Simulation summary

Q: What does MACE-MPA-0 (machine-learned potential) give for BaAu2HfSe3S (space group P1) (remark: doubtful: it relaxed to a cell whose proportions differ from the given one's by over 8%; without LO-TO splitting)?
A: The ω_max(Γ) is 319 cm^-1.

Q: What does hybrid DFT (HSE06) give for YScGa₂N₄ (space group P4mm) (remark: without LO-TO splitting)?
A: The ω_max(Γ) is 809 cm^-1.